Calculated properties

| compound | method | remark | mean number of nearest neighbours | bond length (mean) [Å] | energy of formation [eV per atom] | pressure [GPa] |
|---|---|---|---|---|---|---|
| B20C80 glass (at.%, density 3.182 g/cm³) | r2SCAN+rVV10 | a learned potential made the glass | 3.99 | 1.564 | 0.532 | 17 |